Computed values

| compound | expt. | functional | remark | result |
|---|---|---|---|---|
| tetragonal Hf2Si(001) on top of orthorhombic Ca2Si(100) | - | r2SCAN+rVV10 with HSE06 band edges | this method failed a lab check: a barrier's change between two metals on one substrate | φBn -0.0632 eV; φBp 0.740 eV |
| cubic NbC(100) on top of cubic NaI(100) | - | r2SCAN+rVV10 with HSE06 band edges | this method failed a lab check: a barrier's change between two metals on one substrate | φBn 1.33 eV; φBp 3.14 eV |
| P63/mmc Ti(10-11) on I-42d ZnSiAs2(100) | - | r2SCAN+rVV10 with HSE06 band edges | this method failed a lab check: a barrier's change between two metals on one substrate | φBn 1.19 eV; φBp 0.502 eV |
| orthorhombic FeAl6(001) on top of hexagonal AlN(10-10) | - | r2SCAN+rVV10 with HSE06 band edges | this method failed a lab check: a barrier's change between two metals on one substrate | φBn 2.39 eV; φBp 3.26 eV |
| Si(111) covered by ScSi | - | r2SCAN with HSE06 band edges | - | φBn 0.400 eV; φBp 0.719 eV |
| hexagonal MnAs(10-10) on top of cubic SrTiO3(100), fit 2 | - | r2SCAN+rVV10 with HSE06 band edges | this method failed a lab check: a barrier's change between two metals on one substrate | φBn 0.495 eV; φBp 2.84 eV |
| tetragonal In(101) on top of cubic Ge(111), fit 3 | In on Ge: Schottky barrier for electrons 0.64 eV (300 K, n-type, highest reported value) | r2SCAN+rVV10 with HSE06 band edges | this method failed a lab check: a barrier's change between two metals on one substrate | φBn 0.613 eV; φBp 0.0575 eV |
| hexagonal Ti2AlN(0001) on top of cubic GaSb(111)A, fit 2 | - | r2SCAN+rVV10 with HSE06 band edges | this method failed a lab check: a barrier's change between two metals on one substrate | φBn 0.500 eV; φBp 0.114 eV |
| hexagonal Hf5Si3(10-10) on top of hexagonal AlN(11-20) | - | r2SCAN+rVV10 with HSE06 band edges | this method failed a lab check: a barrier's change between two metals on one substrate | φBn 2.30 eV; φBp 3.35 eV |
| Ta(110)–K-terminated KMgF3(001) interface | - | r2SCAN+rVV10 with HSE06 band edges | - | φBn 2.76 eV |
| cubic PdAs2(100) on top of cubic BaSnO3(100) | - | r2SCAN+rVV10 with HSE06 band edges | this method failed a lab check: a barrier's change between two metals on one substrate | φBn -0.191 eV; φBp 2.78 eV |
| amorphous Al0.6Zr0.4O1.7–4H-SiC interface | - | r2SCAN with hybrid band edges | a learned potential made the glass; this method failed a lab check: barrier for electrons | conduction band offset (CBO, Al0.6Zr0.4O1.7 relative to 4H-SiC) 1.16 eV |
| Cmcm ZrSi2(010) on Pmc21 AlGaN2(100) [wurtzite (11-20)] | - | r2SCAN+rVV10 with HSE06 band edges | this method failed a lab check: a barrier's change between two metals on one substrate | φBn 1.42 eV; φBp 2.97 eV |
| InAlP2(001) covered by In | - | r2SCAN with HSE06 band edges | this method failed a lab check: a barrier's change between two contacts on one III–V crystal; this method failed a lab check: a barrier's change between two nitrides or other such compounds on Si or Ge | φBn 1.23 eV; φBp 0.999 eV |
| Rh(001)–MgCO3(10−14) interface | - | r2SCAN+rVV10 with HSE06 band edges | - | φBn 2.95 eV |
| cubic Ag(100) on top of cubic NaI(100) | - | r2SCAN+rVV10 with HSE06 band edges | this method failed a lab check: a barrier's change between two metals on one substrate | φBn 1.76 eV; φBp 2.70 eV |
| Si(001) covered by Er | Er on Si: Schottky barrier for electrons 0.39 eV (n-type Si, contact is silicide formed by reaction of the metal), Schottky barrier for holes 0.68 eV (p-type) | r2SCAN with HSE06 band edges | this method failed a lab check: a barrier's change between two contacts on one III–V crystal; this method failed a lab check: a barrier's change between two nitrides or other such compounds on Si or Ge; 4f levels left out | φBn 0.0251 eV; φBp 1.09 eV |
| CdZnTe2(001) covered by Ta | - | r2SCAN with HSE06 band edges | this method failed a lab check: a barrier's change between two contacts on one III–V crystal; this method failed a lab check: a barrier's change between two nitrides or other such compounds on Si or Ge | φBn 0.884 eV; φBp 0.593 eV |
| rhombohedral LaCuO3(10-14) on top of cubic SrTiO3(110) | - | r2SCAN+rVV10 with HSE06 band edges | this method failed a lab check: a barrier's change between two metals on one substrate | φBn 1.86 eV; φBp 1.47 eV |
| CdS(000-1) covered by C49-TiSi2 | - | r2SCAN with HSE06 band edges | this method failed a lab check: a barrier's change between two contacts on one III–V crystal; this method failed a lab check: a barrier's change between two nitrides or other such compounds on Si or Ge | φBn 0.462 eV; φBp 1.70 eV |
| Pnnm CuSe2(101) on F-43m AlSb(100) | - | r2SCAN+rVV10 with HSE06 band edges | this method failed a lab check: a barrier's change between two metals on one substrate | φBn 1.25 eV; φBp 0.307 eV |
| BP(110) covered by α-FeSi2 | - | r2SCAN with HSE06 band edges | this method failed a lab check: a barrier's change between two contacts on one III–V crystal; this method failed a lab check: a barrier's change between two nitrides or other such compounds on Si or Ge | φBn 1.15 eV; φBp 0.792 eV |
| ZrSi2 on CdSe(0001) | - | r2SCAN with HSE06 band edges | this method failed a lab check: a barrier's change between two contacts on one III–V crystal; this method failed a lab check: a barrier's change between two nitrides or other such compounds on Si or Ge | φBn -0.397 eV; φBp 1.81 eV |
| cubic LaPd3(110) on top of cubic AlSb(110) | - | r2SCAN+rVV10 with HSE06 band edges | this method failed a lab check: a barrier's change between two metals on one substrate | φBn 1.24 eV; φBp 0.310 eV |